First-principles data

According to PET-OMat-S (machine-learned potential), SrBi2S4 in R3m (R3m order with 20% unlike pairs) (remark: doubtful: it includes the strain energy of another functional's geometry) has a configurational energy relative to the ordered R-3m structure containing 40% unlike pairs of 183.7 meV/atom.